Calculated properties

formula	symmetry	functional	surface energy γ [J/m²]
(10-14)-oriented BaMgPdPtO6 surface	P-31m	r2SCAN	1.20
(111)-oriented NOF3 surface	Pa-3	r²SCAN+rVV10	0.09